Computed values

crystal, symmetry, system, method, remark, result
Ca4SiP4, P-43n, -, DFT (r2SCAN), -, compression modulus 61 GPa
Ge5Te6 (10-1) surface, "C2, monoclinic", -, DFT (r2SCAN), -, surface energy γ 0.20 J m-2
Nb3N, "Pnma, orthorhombic", neutral N vacancy, DFT (r2SCAN), -, E_f(VX) for the most electronegative element X 4.34 eV; vacancy-induced change in total magnetic moment 0.00 μB
CdMgTe2 (112) surface, "P-4m2, tetragonal", -, RPBE, relaxed again to a volume 8% larger than its try's, DFT (RPBE) adsorption energy for C* 5.46 eV
Al2MgGeN4, "I-42m, tetragonal", -, DD-RSH-CAM, -, computed electronic band gap from the dielectric-dependent range-separated hybrid DD-RSH-CAM 5.50 eV
Cu4Y3Ge4, "Immm, orthorhombic", -, DFT (r2SCAN), -, G-modulus 74 GPa; Young's modulus E 180 GPa
AgZn3InS5, P1, -, hybrid DFT (HSE06), -, computed band gap 2.41 eV
Sc3GeS2, "Immm, orthorhombic", -, r2SCAN+rVV10, -, magnetization M 0.00 Bohr magnetons per atom
Pd4Rb3F12 (210) surface, "Im-3m, cubic", -, r2SCAN+rVV10, -, surface energy γ 0.61 J m-2
ThHo2, "R-3m, rhombohedral", -, r2SCAN+rVV10, -, G-modulus 36 GPa; Young's modulus E 87 GPa
PdNa6Si2 (11-26) surface, "R-3m, rhombohedral", -, DFT (r2SCAN), -, surface energy γ 0.45 J m-2
ZrHf3N4, "Cmmm, orthorhombic", -, DFT (r2SCAN), -, mean atomic volume 11.7 Å^3/atom
HoGa, Pm-3m, (110) surface, DFT (r2SCAN), -, surface energy γ 1.04 J m-2
SnMgF6, "R-3, rhombohedral", -, DFT (r2SCAN), -, heat of formation -3.18 eV per atom
Ag2CuMg (114) surface, "I4/mmm, tetragonal", -, DFT (r2SCAN), -, work function φ 4.09 eV
Al12Ca, "I4/mmm, tetragonal", -, DFT (r2SCAN), -, mean atomic volume 17.6 Å^3/atom